With r2SCAN+rVV10, we obtain for pseudomorphic Zn/Hf(0001) (remark: this method missed its lab check on wetting; the slab's magnetism may be an artefact) an energy per atom to add monolayer 1 from the unstrained bulk metal (negative if it wets) of -0.24 eV, an energy per atom to add monolayer 2 from the unstrained bulk metal of 0.03 eV, an energy per atom to add monolayer 3 from the unstrained bulk metal of 0.04 eV, a change in surface energy from the first monolayer, against the bulk metal of -0.44 J/m², a binding energy per atom of the first monolayer against free atoms (positive if bound) of 1.93 eV and an energy per atom to bury the first monolayer under the substrate's top layer of 0.38 eV.
With r2SCAN+rVV10, we obtain for pseudomorphic Ir on bare TiC(100) (remark: this method missed its lab check on wetting) an energy per atom to add monolayer 1 from the unstrained bulk metal (negative if it wets) of 1.03 eV, an energy per atom to add monolayer 2 from the unstrained bulk metal of 0.35 eV, an energy per atom to add monolayer 3 from the unstrained bulk metal of 0.48 eV, a change in surface energy from the first monolayer, against the bulk metal of 1.77 J/m² and a binding energy per atom of the first monolayer against free atoms (positive if bound) of 6.55 eV.
Calculations on pseudomorphic V/Rh(100) with RPBE (remark: the same calculation in r2SCAN+rVV10 missed its lab check on wetting) yield an energy per atom to add monolayer 1 from the unstrained bulk metal (negative if it wets) of -0.06 eV, a change in surface energy from the first monolayer, against the bulk metal of -0.12 J/m², a binding energy per atom of the first monolayer against free atoms (positive if bound) of 4.89 eV and an energy per atom to bury the first monolayer under the substrate's top layer of -1.18 eV.
With RPBE, we obtain for pseudomorphic Pt on Rh(100) (remark: the same calculation in r2SCAN+rVV10 missed its lab check on wetting) an energy per atom to add monolayer 1 from the unstrained bulk metal (negative if it wets) of -0.36 eV, an energy per atom to add monolayer 2 from the unstrained bulk metal of 0.06 eV, an energy per atom to add monolayer 3 from the unstrained bulk metal of 0.06 eV, a change in surface energy from the first monolayer, against the bulk metal of -0.77 J/m², a binding energy per atom of the first monolayer against free atoms (positive if bound) of 5.18 eV and an energy per atom to bury the first monolayer under the substrate's top layer of 0.38 eV.